DFT results

- HF adsorbed on the clean, buckled-dimer Si(100)-p(2×2) surface, associative (non-dissociative) adsorption at 0.85 nm⁻²: rev-vdW-DF2//r2SCAN+rVV10 (remark: the same calculation in r2SCAN+rVV10 missed its lab check; at best metastable, as a reacted form is lower in r2SCAN+rVV10) E_slab+ads − E_slab − E_ads,free -0.30 eV
- wurtzite AlN containing 25 at.% scandium relative to total cations, (0001) film, +1% biaxial strain, one Al₃₆Sc₁₂N₄₈ SQS, single-domain: DFT-PBEsol (remark: not checked against measurements) elastic tensor component C11 303 GPa, elastic tensor component C12 139 GPa, elastic tensor component C13 126 GPa, elastic tensor component C33 198 GPa, elastic tensor component C44 106 GPa
- surface-fluorinated monoclinic HfO₂(1̄11) (F coverage: 18.3 atoms/nm²), ligand transfer F* + AlCl(CH3)2 → Cl* + AlF(CH3)2, which hands Cl to a top Hf atom (originally bonded to 5 F and 3 O; already with 1 Cl in place of as many F), cell area 1.31 nm²: HSE06-D3(BJ)//r2SCAN+rVV10 (remark: not checked against measurements; the starting surface has a lower form; the surface is metastable, as it has a lower form) ΔE_ads before reaction (negative if bound) -1.53 eV, energy change from the separated reactants to the products as adsorbed, desorption not included -0.91 eV
- elementary step Pt(CO)* → Pt* + CO* on the Si termination of PtSi(011) (cell with b < a < c): optB88-vdW//rev-vdW-DF2 (remark: the same calculation in rev-vdW-DF2 missed its lab check) activation energy (Ea) relative to the adsorbed reactant state 1.51 eV
- orthorhombic GeSe, antimony-for-selenium substitution: r2SCAN+rVV10 with HSE06 band edges (remark: a charge may not be stable; this method missed its lab check) maximum stable charge state 1 e
- [Fe(CN)₂(H₂O)₄] dissolved in water, octahedral, quintet, ligand bound by 2 C; ligand, in any protonation state: cyanide: B3LYP-D4/C-PCM with 12 explicit outer waters dav(Fe–C_ligand) 2.158 Å, mean iron–oxygen distance for inner-sphere water ligands 2.227 Å, number of H-bonds donated by the solute to the outer waters 8, number of hydrogen bonds accepted from outer-sphere water molecules 5
- freestanding GeO₂ thin film with (110) surfaces and 4 cation layers derived from the orthorhombic α-PbO₂-type structure (Pbcn), Miller indices referred to a 4.3 × 5.3 × 4.8 Å cell, clean surface: r2SCAN+rVV10 (remark: not checked against measurements) surface energy σ (mean of both faces) 1.71 J/m2, formation energy from the bulk rutile polymorph (P42/mnm) 534.3 meV per cation, energy of the parent bulk crystal relative to bulk rutile (P42/mnm) 99.7 meV per cation, absolute difference in E_vac between the top and bottom surfaces 0.01 eV
- AlF adsorbed on Al/Co-terminated CoAl(110): detailed balance with unit sticking on optB88-vdW//rev-vdW-DF2 (remark: the same calculation in rev-vdW-DF2 missed its lab check on binding energies) common logarithm of the desorption rate coefficient k_des in s⁻¹ at 200 °C -12.7, common logarithm of the desorption rate coefficient k_des in s⁻¹ at 300 °C -7.8, common logarithm of the desorption rate coefficient k_des in s⁻¹ at 400 °C -4.4